(11-20)-oriented Ta₂AlC MAX phase surface (space group No. 194), film 7.7 angstroms in thickness | r2SCAN+SOC | mean density of states in a window of roughly ±0.2 eV centred on E_F: 0.563 states/eV per atom
ZrTiPd (space group P4/nmm), (100) surface, 7.9 Å film | r2SCAN+rVV10 (remark: doubtful: the average over energy may be far from the value at the Fermi level itself, and can even change the other way) | mean density of states in a window of roughly ±0.2 eV centred on E_F: 0.937 states/eV per atom
(100)-oriented IrCu surface (space group No. 12), film 4.3 angstroms in thickness | hybrid DFT (HSE06) (remark: doubtful: the average over energy may be far from the value at the Fermi level itself, and can even change the other way) | mean density of states in a window of roughly ±0.2 eV centred on E_F: 0.766 states/eV per atom
(100)-oriented Ti₂Ta₂Zn surface (space group No. 69), film 6.9 angstroms in thickness | r2SCAN+SOC | mean density of states in a window of roughly ±0.2 eV centred on E_F: 1.299 states/eV per atom